Simulation summary

## Ta4GeB (P4/mcc), (111) surface
r2SCAN results
work function: 3.85 eV

## orthorhombic Sc2Au (Pnma, #62)
r2SCAN, harmonic results
top of the phonon spectrum by r2SCAN: 260 cm⁻¹
lowest phonon among the waves that double the cell (negative if imaginary) by r2SCAN: 34 cm⁻¹
ratio of the lowest phonon gap's upper edge to its lower (1 if there is no gap) by r2SCAN: 1.21
root-mean-square displacement of Au along one axis at 0 K by r2SCAN: 0.03452 Å
mean frequency of Au's vibrations by r2SCAN: 83 cm⁻¹
mean force constant of Au by r2SCAN: 97 N/m

## monoclinic GdBi4O8 (Cm, #8)
r2SCAN results
formation energy: -1.62 eV/atom

## rhombohedral ordered ZnTe0.5S0.5 (R3m, #160)
r2SCAN+rVV10 results
magnetic moment: 0.00 μB/atom